First-principles data

compound; symmetry; case; method; remark; surface formation energy [J/m²]
CaV2Ga4; I4/mmm; (101) surface, 4.0 Å film; r²SCAN; -; 1.47
Ga4InAs2Sb3(11-20) surface; No. 160; 4.3 Å thick film; PBEsol; -; 0.46
BiCuAuIn(11-20) surface; No. 156; 8.7 Å thick film; r²SCAN; -; 0.73
Hf3TiIn; Cmcm; (001) surface, 6.5 Å film; r2SCAN+SOC; doubtful: it includes the strain energy of another functional's geometry; 1.78